Relaxed structures from a DFT study of the gas-phase oxidative addition IrCp + HCl → IrHCpCl

They can include metastable forms and fragments. Learned potentials proposed many of the starting structures.

A free molecule (5 C, 1 Cl, 6 H and 1 Ir atoms, singlet), relaxed in ωB97X-D3(BJ):
13
pbc="F F F"
Ir -0.065 1.158 -0.038
C -0.493 -0.748 1.091
H -0.967 -0.783 2.072
C 0.921 -0.481 0.843
H 1.685 -0.369 1.611
C 1.152 -0.516 -0.57
H 2.11 -0.414 -1.076
C -0.137 -0.607 -1.185
H -0.333 -0.609 -2.257
C -1.138 -0.825 -0.144
H -2.209 -0.93 -0.31
Cl -1.438 2.843 0.583
H 0.911 2.279 -0.619

The reactants' complex (5 C, 1 Cl, 6 H and 1 Ir atoms, triplet), relaxed in ωB97X-D3(BJ):
13
pbc="F F F"
Ir -0.123 -0.311 -1.036
C 1.024 0.398 0.839
H 2.096 0.583 0.896
C 0.031 1.362 0.484
H 0.209 2.41 0.249
C -1.247 0.705 0.508
H -2.213 1.178 0.339
C -1.03 -0.668 0.896
H -1.805 -1.413 1.07
C 0.379 -0.848 1.108
H 0.867 -1.768 1.428
Cl 1.284 -0.617 -2.907
H 0.528 -1.011 -3.875
